Calculated properties

According to DFT (PBEsol), AlN (aluminium nitride) has a bulk modulus of 202 GPa. In experiments on AlN (P63mc), the bulk modulus is 207.9 GPa (hexagonal).
At the PET-OMAD-S (machine-learned potential) level, ordered Cu₃Al₀.₅Ga₀.₅ in Pmm2 shows a bulk modulus of 132 GPa.
According to DFT (PBEsol), calcium magnesium iron hydride (CaMgFeH₆) in F4̄3m has a bulk modulus of 72 GPa.
At the r2SCAN+rVV10 level, Ba₂SiN₂Cl₂ in C2/m shows a bulk modulus of 37 GPa.
According to r2SCAN meta-GGA, cubic CaRuO3 in Pm-3m has a bulk modulus of 194 GPa.
According to MACE-MPA-0 (machine-learned potential), ordered AlP₀.₈₇₅Sb₀.₁₂₅ in R3m has a bulk modulus of 89 GPa.
At the MEAM (force field) level, MnFeCo₂ intermetallic in Cmm2 shows a bulk modulus of 186 GPa.
According to DFT (PBE), ordered Mg₀.₅Cd₀.₂₅Zn₀.₂₅S in Pm has a bulk modulus of 57 GPa.
According to PET-OMat-S (machine-learned potential), strontium hafnium manganese oxide (Sr₂HfMnO₆) in I4/m has a bulk modulus of 161 GPa.
At the PET-OMat-S (machine-learned potential) level, barium lanthanum iron oxide (Ba₂LaFeO₆) in Fm3̄m shows a bulk modulus of 100 GPa.
At the MACE-MPA-0 (machine-learned potential) level, PtRhCo2 in R-3m shows a bulk modulus of 228 GPa.
According to MACE-MPA-0 (machine-learned potential), Ti₃CN₂ in P3̄m1 has a bulk modulus of 274 GPa.